Calculated properties

monoclinic cesium sodium vanadium fluoride (Cs3Na2VF9) [C2/m] was studied in r2SCAN+U, where its closest V–F contact distance equals 1.85 Å, its closest Na–F contact distance equals 2.18 Å and its closest Cs–F contact distance equals 2.91 Å.
orthorhombic tantalum gallium arsenide (Ta5Ga2As) [Fmmm] was studied in r²SCAN, where its distance between nearest tantalum atoms equals 2.56 Å, its distance between nearest gallium atoms equals 2.57 Å, its closest Ta–As contact distance equals 2.65 Å and its closest Ta–Ga contact distance equals 2.71 Å.
Within r2SCAN+rVV10, TlUOBr4 [C2/m] is found to have a closest U–O contact distance of 2.05 Å, a closest U–Br contact distance of 2.73 Å and a closest Tl–Br contact distance of 3.41 Å.
tetragonal ordered Mg0.5Hg0.5Se [I-42d] was studied in r2SCAN+rVV10, where its closest Mg–Se contact distance equals 2.56 Å and its closest Hg–Se contact distance equals 2.67 Å.
Within r²SCAN, Y3Zn4Si4 [Immm] is found to have a distance between nearest silicon atoms of 2.32 Å, a closest Zn–Si contact distance of 2.33 Å, a closest Y–Zn contact distance of 3.06 Å and a closest Y–Si contact distance of 3.09 Å.
tetragonal Rb2K2OI2 [I4/mmm] was studied in r2SCAN+rVV10, where its closest K–O contact distance equals 2.64 Å, its closest Rb–O contact distance equals 2.68 Å and its closest K–I contact distance equals 3.67 Å.
Within r2SCAN+rVV10, tetragonal rubidium potassium cadmium bromide (RbK2CdBr5) [I4/mcm] is found to have a closest Cd–Br contact distance of 2.58 Å, a closest K–Br contact distance of 3.21 Å and a closest Rb–Br contact distance of 3.69 Å.
Within r²SCAN, monoclinic Pd3AuSn intermetallic [C2/c] is found to have a closest Pd–Sn contact distance of 2.75 Å and a closest Pd–Au contact distance of 2.77 Å.
monoclinic Sr8Au2Zn intermetallic [C2/m] was studied in r²SCAN, where its closest Sr–Au contact distance equals 3.21 Å and its closest Sr–Zn contact distance equals 3.32 Å.
Within r²SCAN, tetragonal LaMn4Al8 intermetallic [I4/mmm] is found to have a distance between nearest manganese atoms of 2.57 Å, a closest Mn–Al contact distance of 2.61 Å and a closest La–Al contact distance of 3.13 Å.
orthorhombic calcium gallium arsenide (CaGaAs) [Cmcm] was studied in r²SCAN, where its distance between nearest gallium atoms equals 2.55 Å, its closest Ga–As contact distance equals 2.58 Å and its closest Ca–As contact distance equals 3.02 Å.
hexagonal ErCd2 intermetallic [P6/mmm] was studied in r²SCAN, where its distance between nearest cadmium atoms equals 2.82 Å and its closest Er–Cd contact distance equals 3.30 Å.
Within r²SCAN, trigonal barium nickel copper silicide (BaNiCuSi) [P-3m1] is found to have a closest Cu–Si contact distance of 2.39 Å, a closest Ni–Si contact distance of 2.39 Å and a closest Ba–Ni contact distance of 3.08 Å.
Within r²SCAN, tetragonal hafnium palladium indium antimonide (Hf2Pd2InSb) [I-42d] is found to have a closest Pd–Sb contact distance of 2.72 Å, a closest Hf–Pd contact distance of 2.73 Å and a closest Pd–In contact distance of 2.76 Å.
Within r²SCAN, orthorhombic Ba3Zn intermetallic [Pnma] is found to have a closest Ba–Zn contact distance of 3.42 Å.
Within r2SCAN+rVV10, trigonal HgSb4Se7 [P-3m1] is found to have a closest Sb–Se contact distance of 2.79 Å and a closest Hg–Se contact distance of 2.84 Å.